An O atom (neighbours Ga at 1.79 Å (which has 4 O), Zn at 1.88 Å (4 O), Zn at 1.97 Å (4 O); 2.54 Å from the defect) at interstitial H (charge 0; as H on metal; nearest metals Zn at 1.8 Å, Ga at 2.4 Å, Ga at 2.6 Å, Ga at 3.1 Å and Ga at 3.3 Å) in amorphous 1:3:2 indium-gallium-zinc oxide was studied in DFT-r2SCAN (remark: a learned potential made the glass; this form is never the stable one in HSE06), where its isotropic ¹⁷O hyperfine coupling equals -26.8 MHz, its principal ¹⁷O hyperfine value (smallest in size) equals -7.6 MHz, its principal ¹⁷O hyperfine value (middle in size) equals -7.9 MHz and its principal ¹⁷O hyperfine value (largest in size) equals -64.9 MHz.
An O atom (bonded to 2 In and 1 Zn; 2.95 Å from the defect) at an O vacancy holding one H (charge -1; as H on metal; the missing O was bonded to 1 In, 2 Ga and 1 Zn; nearest metals Zn at 1.8 Å, Ga at 2.2 Å, Ga at 2.4 Å, In at 2.5 Å and Ga at 2.9 Å) in InGaZnO$_4$ in the amorphous phase was studied in DFT-r2SCAN (remark: not checked against measurements; a learned potential made the glass; it may ionize in a larger cell; metals trap two of the electrons, and in HSE06 such forms are almost never as stable as charge +1; includes a lasting rearrangement of the glass; without the cell's charged background, about 0.2 eV higher per unit of positive charge; with the core hole its sign may differ), where its initial-state O 1s binding-energy shift (relative to its element's mean in the defect-free film) equals -0.39 eV and its initial-state O 1s binding-energy shift (relative to the same atom without the defect) equals 0.25 eV.
A C atom (bonded to 3 H and Si; C-Si 1.87 Å) of intact adsorbed SiMe2(NMe2)2 on clean AlN(10$\bar{1}$0) surface (areal coverage of 1.08 per square nanometer) was studied in r2SCAN ΔSCF on r2SCAN+rVV10 geometries (remark: its lab check passed, but had no case like this; at best metastable, as a reacted form is lower), where its core-level C 1s binding energy (from the vacuum level of the adsorbate-free surface, calibrated to one measured line) equals 290.81 eV.
Within B3LYP-D4/C-PCM with no outer waters, the [Ca(HO$_2$)(H$_2$O)$_6$]⁺ cation in water (distorted dodecahedral, singlet, ligand bound by 1 O and 1 OH, protonated at coordinated O; ligand, in any protonation state: peroxide) is found to have a highest harmonic wavenumber of 3854 cm-1.
the gas-phase ion-pair formation e⁻ + CuF(dmap) → Cu(dmap)⁺ + F⁻ + e⁻ (dmap: 1-dimethylamino-2-propoxo) was studied in PBE0-D3(BJ)//ωB97X-D3(BJ) (remark: not checked against measurements), where its thermochemical threshold energy at 0 K equals 8.16 eV.
the gas-phase reaction Si(CH3)3(NHSi(CH3)3) + HOSiH2OSiH2OH → Si(CH3)3(OSiH2OSiH2OH) + Si(CH3)3(NH2) (second reactant: a molecular model of a pair of neighbouring silanols; surface modeled: silica) was studied in r2SCAN-D4//ωB97X-D3(BJ) (remark: not checked against measurements; a proton relay through the neighboring OH wasn't searched, and can be far lower), where its activation enthalpy at 298 K (from separated reactants, singlet path) equals 45.9 kJ/mol.
An In atom (bonded to 6 O; 2.62 Å from the defect) at interstitial H (charge -1; as H on metal; nearest metals Zn at 1.5 Å, In at 2.2 Å, Zn at 2.5 Å, In at 2.6 Å and Zn at 2.8 Å) in amorphous In-Zn-O with In:Zn = 1:2 was studied in DFT-r2SCAN (remark: such values missed their lab check, which had only other elements; a learned potential made the glass; usually not the lowest form at this charge; includes a lasting rearrangement of the glass), where its quadrupole coupling C_Q of ¹¹⁵In equals -298 MHz and its field-gradient asymmetry η equals 0.62.
Within RPBE//r2SCAN+rVV10, the etch step (*Ge)(*GeH)(*Si)Si(OH) + HF(g) + H2O(g) → (*Ge)(*GeH)(*Si)SiF + H2O(g) + H2O(g) (HF replacing OH, with H2O as the proton's relay) on (100)-oriented Si$_{0.5}$Ge$_{0.5}$ with every surface dimer passivated as Si–OH and Ge–H, on alternate sides of the dimer row (central Si, starting bonds to O/Si/Ge/Ge = 1.66/2.36/2.40/2.47 Å, dissociation of the 1.66 Å bond, 1.22 nm² per cell) (remark: not checked against measurements; one random arrangement of the alloy) is found to have a co-adsorption energy of both molecules before reaction (negative if bound) of -0.62 eV, a reaction energy (from the separated reactants to the separated products) of -0.45 eV, a reaction energy (from the separated reactants to the adsorbed products, before desorption) of -0.43 eV and a desorption energy of both gaseous products of -0.02 eV.